Computed values

Task: estimate the PBE result for a neutral Ge vacancy (site 2 of 11) in Ge11Si (space group P1) (24-atom cell).
Answer: net spin magnetization integrated over the cell 0.096 μ_B and largest single-site spin moment (m_max) 0.013 μ_B

Task: estimate the revPBE result for a substitutional fluorine impurity at the oxygen site (F_O) in sinoite (Si₂N₂O) (1 out of 6).
Answer: net spin magnetization integrated over the cell 1 μ_B and largest single-site spin moment (m_max) 0.228 μ_B

Task: estimate the PBE result for B substituting for Zn in Ag2ZnO4 (space group I41/amd) (1 in 4) (remark: doubtful).
Answer: net spin magnetization integrated over the cell 0.000 μ_B and largest single-site spin moment (m_max) 0.000 μ_B

Task: estimate the HSE06 result for a substitutional phosphorus impurity at the oxygen site (P_O) (1-fold site) in cubic Zn₄SnSiO₈ (space group F4̄3m, cubic) (1 out of 32).
Answer: net spin magnetization integrated over the cell 1 μ_B and largest single-site spin moment (m_max) 0.314 μ_B